DFT results

## ScCo$_{3}$C [Pm$\bar{3}$m, no. 221]
r2SCAN results
G: 92 GPa
elastic modulus (E): 236 GPa

## La$_{3}$GeC(001) slab [Pnma, no. 62]
r2SCAN results
remark: perhaps lowered by a distortion
surface formation energy: 0.69 J/m²

## BaLa$_{5}$Te$_{8}$ [I$\bar{4}$, no. 82]
r²SCAN+rVV10 results
average volume per atom: 33.2 Å³ per atom

## BaNiC$_{2}$ [P4/nmm, no. 129]
r2SCAN results
net magnetization: 0.00 μB per atom

## Ti$_{2}$W$_{3}$N$_{5}$ [C2, no. 5]
r2SCAN results
E$_{form}$: -1.05 eV/atom

## Ca$_{15}$GeSe$_{6}$S$_{10}$ [Im$\bar{3}$m, no. 229], P$_\text{S}$ defect
r²SCAN+rVV10, against HSE06's band edges results
dopant acceptor level above the VBM: 0.95 eV
depth of the defect's deepest level from the nearer band edge: 0.95 eV

## Li$_{2}$Ca$_{6}$Mg$_{3}$ZrS$_{12}$ [C2, no. 5]
DD-RSH-CAM with spin-orbit coupling results
computed band gap: 3.66 eV

## Mg$_{4}$ZnO$_{5}$ [I4/mmm, no. 139]
HSE06 results
HSE06 minimum same-k energy spacing from the lowest conduction band to the next near the conduction band minimum (up to 5 eV): 2.39 eV

## Ta$_{9}$C$_{2}$N$_{7}$(10$\bar{1}$1) slab [R$\bar{3}$m, no. 166]
r2SCAN results
surface formation energy: 2.85 J/m²

## Th$_{8}$FeCo$_{6}$NiSb$_{8}$ [F$\bar{4}$3m, no. 216]
r²SCAN+rVV10 results
crystal density: 10.04 g/cc
energy relative to competing phases: 101 meV/atom
atomization energy per atom: 5.37 eV/atom
DOS at the Fermi level: 0.00 per eV per atom

## Ni$_{9}$O$_{14}$ [P$\bar{1}$, no. 2]
r²SCAN+U results
bulk modulus K: 133 GPa

## Pd$_{4}$Pt$_{4}$Bi(211) slab [I4/mmm, no. 139]
r2SCAN results
surface formation energy: 1.52 J/m²

## Re$_{2}$BC [P$\bar{3}$m1, no. 164]
r2SCAN results
net magnetization: 0.00 μB per atom

## Mo6ZnGa5C3 [Cmc21]
r2SCAN results
computed band gap: 0.00 eV

## Ba$_{4}$ZrO$_{6}$ [R$\bar{3}$c, no. 167]
HSE06 results
computed band gap: 4.58 eV

## In$_{2}$Ta$_{4}$N$_{3}$ [P$\bar{6}$m2, no. 187]
HSEsol results
crystal density: 13.45 g/cc
energy relative to competing phases: 160 meV/atom

## Cs$_{2}$Na$_{10}$Pt$_{13}$Cu$_{10}$ [C2/m, no. 12]
r2SCAN results
average volume per atom: 19.0 Å³ per atom

## Ba4Hf2C2O7 [Pmma]
r2SCAN results
net magnetization: 0.00 μB per atom

## ScZrNbAl$_{3}$(21$\bar{3}$1) slab [R3m, no. 160]
r2SCAN results
surface formation energy: 1.81 J/m²

## LiMgPt$_{2}$(331) slab [Fm$\bar{3}$m, no. 225]
r2SCAN results
surface formation energy: 1.60 J/m²

## UCoGa$_{5}$(113) slab [P4/mmm, no. 123]
r2SCAN results
remark: perhaps lowered by a distortion
surface formation energy: 1.54 J/m²

## VFe$_{4}$Co$_{3}$ [R$\bar{3}$m, no. 166]
r2SCAN results
E$_{form}$: -0.13 eV/atom

## Ag$_{2}$BiO$_{4}$ [C2/c, no. 15]
r2SCAN results
maximum local magnetic moment: 0.33 μB
μ$_{0M}$: 0.00 T
ferromagnetic stabilization energy relative to the lowest competing magnetic order: -26 meV per magnetic atom

## K8Gd8O13N3H3 [R-3m]
r2SCAN results
remark: the magnetic order is undecided
maximum local magnetic moment: 6.89 μB
μ$_{0M}$: 0.15 T
ferromagnetic stabilization energy relative to the lowest competing magnetic order: -4 meV per magnetic atom